unsupported (100) nanosheet comprising 4 cationic layers of orthorhombic Pca21-Hf0.5Zr0.5O2, polar axis c, Hf and Zr in alternate planes, with 2 H2O taken up on each face per 26 Å² cell by PBEsol on r²SCAN+rVV10 geometries (remark: not checked against measurements; sensitive to the arrangement of H) -> electron potential energy in vacuum outside the positive polar surface minus that outside the negative one -0.25 eV
unsupported (111) nanosheet comprising 5 cationic layers of orthorhombic Pca21-ZrO2, polar axis c, with 1 HCl taken up on each face per 46 Å² cell by r²SCAN on r²SCAN+rVV10 geometries (remark: not checked against measurements; it may have no barrier to the lower form; sensitive to the arrangement of H; only metastable) -> electron potential energy in vacuum outside the positive polar surface minus that outside the negative one -1.35 eV
unsupported (001) nanosheet comprising 6 cationic layers of orthorhombic Pca21-HfO2, polar axis c, with 2 HF taken up on each face per 26 Å² cell, faces named by its polarization as cut by r²SCAN on r²SCAN+rVV10 geometries (remark: not checked against measurements; the film left that phase as it relaxed, and what it became depends on the search; sensitive to the arrangement of H) -> electron potential energy in vacuum outside the positive polar surface minus that outside the negative one 0.00 eV